First-principles data

compound  case  method  remark  ⁷¹Ga QCC (C_Q) [MHz]  quadrupolar asymmetry parameter ηQ
amorphous InGaZnO4 of low density (5.53 g/cm³)  Ga atom (bonded to 4 O; 2.61 Å from the defect) at interstitial H (charge -1; as a hydroxyl; nearest metals Zn at 2.4 Å, Ga at 2.4 Å, Ga at 2.5 Å, Ga at 2.6 Å and In at 2.7 Å)  DFT-r2SCAN  such values missed their lab check; a learned potential made the glass; metals trap two of the electrons, and in HSE06 such forms are almost never as stable as charge +1; includes a lasting rearrangement of the glass  16.8  0.49